DFT results

interstitial H at the Σ9 (221)[1-10] symmetric tilt grain boundary in diamond-cubic Si, most stable interstitial site, charge -1, one solute atom per 1.33 nm² by r2SCAN (remark: not checked against measurements; no finite-size charge correction; its zero is rough, as the thin grains aren't like the bulk) => segregation energy from an interstitial site in bulk Si (negative if bound) -0.26 eV